{"compound": "In₉Zn₄La₁₁", "space_group": "Cmmm", "method": "r2SCAN meta-GGA", "DOS at the Fermi level [per eV per atom]": 0.58}
{"compound": "EuC₁₀", "space_group": "Im3̄", "method": "r2SCAN meta-GGA", "DOS at the Fermi level [per eV per atom]": 0.049}
{"compound": "MnAgTlBr₆", "space_group": "P312", "method": "r2SCAN+U+rVV10", "DOS at the Fermi level [per eV per atom]": 0.095}
{"compound": "In₄CuCoSc₂", "space_group": "Amm2", "method": "r2SCAN meta-GGA", "DOS at the Fermi level [per eV per atom]": 0.45}
{"compound": "PtIr₅V₂", "space_group": "Amm2", "method": "r2SCAN meta-GGA", "DOS at the Fermi level [per eV per atom]": 0.51}
{"compound": "ZnRuNiNb", "space_group": "I4̄m2", "method": "r2SCAN meta-GGA", "DOS at the Fermi level [per eV per atom]": 0.37}
{"compound": "Ta5Ru3", "space_group": "Cmmm", "method": "r2SCAN meta-GGA", "DOS at the Fermi level [per eV per atom]": 0.50}
{"compound": "Hf3RuCu2", "space_group": "P4/mmm", "method": "r2SCAN meta-GGA", "DOS at the Fermi level [per eV per atom]": 0.60}
{"compound": "In₇SrK₂", "space_group": "Cmcm", "method": "r2SCAN meta-GGA", "DOS at the Fermi level [per eV per atom]": 0.24}
{"compound": "Pt₅Pd₂B₂", "space_group": "P1̄", "method": "r2SCAN meta-GGA", "DOS at the Fermi level [per eV per atom]": 0.54}
{"compound": "Zr3Pd4Cu2", "space_group": "C2/m", "method": "r2SCAN meta-GGA", "DOS at the Fermi level [per eV per atom]": 0.40}
{"compound": "Ga₃Mn₄V₂C₃", "space_group": "C2/c", "method": "r2SCAN meta-GGA", "DOS at the Fermi level [per eV per atom]": 0.46}
{"compound": "La2Ru2Ga", "space_group": "C2/c", "method": "r2SCAN meta-GGA", "DOS at the Fermi level [per eV per atom]": 0.41}
{"compound": "GaZnAu₂Y", "space_group": "I4̄m2", "method": "r2SCAN meta-GGA", "DOS at the Fermi level [per eV per atom]": 0.43}
{"compound": "Ti5In2Bi", "space_group": "I4/mmm", "method": "r2SCAN meta-GGA", "DOS at the Fermi level [per eV per atom]": 0.64}
{"compound": "In₄Pd₂MgCa", "space_group": "Amm2", "method": "r2SCAN meta-GGA", "DOS at the Fermi level [per eV per atom]": 0.31}
{"compound": "Am₂CrO₄", "space_group": "I4/mmm", "method": "r2SCAN+U", "DOS at the Fermi level [per eV per atom]": 0.14}
{"compound": "AlCuLa₂", "space_group": "Imm2", "method": "r2SCAN meta-GGA", "DOS at the Fermi level [per eV per atom]": 0.82}
{"compound": "AuPdVTa", "space_group": "P4mm", "method": "r2SCAN meta-GGA", "DOS at the Fermi level [per eV per atom]": 0.40}
{"compound": "RuWB", "space_group": "Pnma", "method": "r2SCAN meta-GGA", "DOS at the Fermi level [per eV per atom]": 0.43}
{"compound": "SnAgSc", "space_group": "P6̄2m", "method": "r2SCAN meta-GGA", "DOS at the Fermi level [per eV per atom]": 0.18}
{"compound": "eta-Ni₂W₄C", "method": "r2SCAN meta-GGA", "DOS at the Fermi level [per eV per atom]": 0.53}
{"compound": "Al₂Ti₆C", "space_group": "Fm3̄m", "method": "r2SCAN meta-GGA", "DOS at the Fermi level [per eV per atom]": 1.16}
{"compound": "ZnAgLaSr", "space_group": "P4mm", "method": "r2SCAN meta-GGA", "DOS at the Fermi level [per eV per atom]": 0.73}